{"formula": "BiLuO4", "sg": "P21/c, #14", "xc": "HSE06+D3", "theoretical least direct gap [eV]": 2.47, "theoretical band gap with spin-orbit coupling [eV]": 2.46, "density [g/cm³]": 9.79, "energy above competing phases [meV/atom]": 7}